Formula; Case; Theory; Remark; Initial-state O 1s binding-energy shift (relative to its element's mean in the defect-free film) [eV]; Initial-state O 1s binding-energy shift (relative to the same atom without the defect) [eV]
amorphous InZnO_x (In/Zn = 1/3); "O atom (bonded to 4 Zn; 3.70 Å from the defect) at an O vacancy (charge +2; the missing O was bonded to 1 In and 3 Zn; nearest metals Zn at 1.7 Å, In at 2.0 Å, Zn at 2.6 Å, Zn at 3.1 Å and Zn at 3.2 Å)"; r²SCAN; "not checked against measurements; a learned potential made the glass; without the cell's charged background, about 0.2 eV higher per unit of positive charge; with the core hole its sign may differ"; -0.46; -0.41
amorphous indium gallium zinc oxide with an atomic ratio of In:Ga:Zn = 4:2:3; "O atom (bonded to 1 In and 2 Zn; 3.35 Å from the defect) at an O vacancy holding one H (charge +1; as H on metal; the missing O was bonded to 3 In; nearest metals In at 2.1 Å, In at 2.2 Å, In at 2.4 Å, In at 3.1 Å and In at 3.2 Å)"; r²SCAN; "not checked against measurements; a learned potential made the glass; without the cell's charged background, about 0.2 eV higher per unit of positive charge; with the core hole its sign may differ"; -0.27; 0.26
amorphous In-Ga-Zn oxide (In:Ga:Zn = 10:1:1); "O atom (bonded to 4 In; 2.65 Å from the defect) at interstitial H (charge -1; as H on metal; nearest metals In at 1.9 Å, In at 2.2 Å, In at 2.6 Å, In at 3.2 Å and In at 3.3 Å)"; r²SCAN; "not checked against measurements; a learned potential made the glass; usually not the lowest form at this charge; without the cell's charged background, about 0.2 eV higher per unit of positive charge; with the core hole its sign may differ"; -0.08; -0.17
amorphous indium gallium zinc oxide with an atomic ratio of In:Ga:Zn = 3:2:1; "O atom (neighbours Ga at 1.83 Å (which has 4 O), Ga at 1.88 Å (4 O), Ga at 1.92 Å (5 O); 2.4 Å from the defect) at an O vacancy (charge 0; the missing O was bonded to 2 In and 2 Ga; nearest metals In at 1.9 Å, Ga at 2.2 Å, In at 2.3 Å, Ga at 2.4 Å and In at 2.9 Å)"; r²SCAN; "not checked against measurements; a learned potential made the glass; with the core hole its sign may differ"; 0.58; 0.36
amorphous In-Ga-Zn oxide (In:Ga:Zn = 1:3:6); "O atom (bonded to 4 Zn; 3.04 Å from the defect) at an O vacancy (charge 0; the missing O was bonded to 1 In, 2 Ga and 1 Zn; nearest metals Ga at 1.6 Å, Ga at 1.7 Å, Zn at 1.8 Å, In at 2.8 Å and Ga at 3.2 Å)"; r²SCAN; "not checked against measurements; a learned potential made the glass; with the core hole its sign may differ"; -0.04; -0.01
amorphous InGaZnO4 generated with a cooling rate of 270 K/ps; "O atom (bonded to 2 Ga and 1 Zn; 3.64 Å from the defect) at an O vacancy holding one H (charge +1; as H on metal; the missing O was bonded to 1 In, 1 Ga and 1 Zn; nearest metals Ga at 2.0 Å, In at 2.1 Å, Zn at 2.7 Å, In at 3.1 Å and Ga at 3.4 Å)"; r²SCAN; "not checked against measurements; a learned potential made the glass; without the cell's charged background, about 0.2 eV higher per unit of positive charge; with the core hole its sign may differ"; 0.36; -0.02
amorphous Ga2O3; "O atom (bonded to 3 Ga; 3.50 Å from the defect) at interstitial H (charge -1; as a hydroxyl; nearest metals Ga at 2.5 Å, Ga at 2.6 Å, Ga at 2.6 Å, Ga at 2.7 Å and Ga at 3.0 Å)"; r²SCAN; "not checked against measurements; a learned potential made the glass; metals trap two of the electrons, and in HSE06 such forms are almost never as stable as charge +1; without the cell's charged background, about 0.2 eV higher per unit of positive charge; with the core hole its sign may differ"; 0.14; -0.11
amorphous InGaO_x (In/Ga = 1/5); "O atom (bonded to 1 In and 2 Ga; 2.54 Å from the defect) at an O vacancy holding one H (charge +1; as H on metal; the missing O was bonded to 1 In and 3 Ga; nearest metals Ga at 2.0 Å, In at 2.3 Å, Ga at 2.4 Å, Ga at 2.9 Å and In at 3.6 Å)"; r²SCAN; "not checked against measurements; a learned potential made the glass; without the cell's charged background, about 0.2 eV higher per unit of positive charge; with the core hole its sign may differ"; 0.40; 0.17
amorphous InZnO_x (In/Zn = 2/1); "O atom (bonded to 3 In and 1 Zn; 3.71 Å from the defect) at an O vacancy holding two H (charge 0; as two H on metals; the missing O was bonded to 4 In; nearest metals In at 2.1 Å, In at 2.2 Å, In at 2.7 Å, In at 3.0 Å and In at 3.5 Å)"; r²SCAN; "not checked against measurements; a learned potential made the glass; the structure isn't a minimum in HSE06; with the core hole its sign may differ"; -0.04; 0.05
amorphous indium gallium zinc oxide with an atomic ratio of In:Ga:Zn = 2:1:1; "O atom (bonded to 1 In, 1 Ga and 1 Zn; 2.70 Å from the defect) at an O vacancy holding one H (charge +1; as H on metal; the missing O was bonded to 2 Ga and 1 Zn; nearest metals Ga at 1.8 Å, Zn at 1.9 Å, Ga at 2.6 Å, Ga at 2.7 Å and Ga at 3.7 Å)"; r²SCAN; "not checked against measurements; a learned potential made the glass; without the cell's charged background, about 0.2 eV higher per unit of positive charge; with the core hole its sign may differ"; -0.03; 0.00
amorphous Ga-Zn oxide (Ga:Zn = 1:2); "O atom (bonded to 1 Ga and 2 Zn; 3.17 Å from the defect) at an O vacancy holding one H (charge -1; as H on metal; the missing O was bonded to 4 Zn; nearest metals Zn at 1.6 Å, Zn at 1.8 Å, Zn at 1.9 Å, Zn at 2.1 Å and Zn at 2.9 Å)"; r²SCAN; "not checked against measurements; a learned potential made the glass; it may ionize in a larger cell; metals trap two of the electrons, and in HSE06 such forms are almost never as stable as charge +1; without the cell's charged background, about 0.2 eV higher per unit of positive charge; with the core hole its sign may differ"; -0.47; -0.29
amorphous In-Ga-Zn oxide (In:Ga:Zn = 2:2:1); "O atom (bonded to 2 In and 2 Ga; 2.98 Å from the defect) at interstitial H (charge +1; as a hydroxyl; nearest metals Ga at 2.5 Å, Zn at 2.6 Å, In at 2.8 Å, In at 2.8 Å and In at 3.0 Å)"; r²SCAN; "not checked against measurements; a learned potential made the glass; without the cell's charged background, about 0.2 eV higher per unit of positive charge; with the core hole its sign may differ"; 0.18; 0.27